At the DFT (r2SCAN) level, a V_O–H complex near the Al2O3/Al0.25Ga0.75N(0001) interface (0.8 Å into the amorphous Al2O3 from interface 1, the Ga face, (0001), of Al0.25Ga0.75N against Al2O3) (remark: one site in one model; one charge is only metastable; the passivant doesn't stay bonded at the defect; the same calculation in HSE06 missed its lab check) shows a +2/+1 CTL relative to the Al0.25Ga0.75N VBM of -0.05 eV. At the HISS level, an Al vacancy near the interface of SiO2 on polar Al0.25Ga0.75N surfaces (3.9 Å into the Al0.25Ga0.75N from interface 2, the N face, (000-1), of Al0.25Ga0.75N against SiO2, at a site bonded to 4 N) (remark: one site in one model; a metastable level in HSE06; not converged with the cell's size; the same calculation in HSE06 missed its lab check) shows a -1/-2 CTL relative to the Al0.25Ga0.75N VBM of 2.10 eV.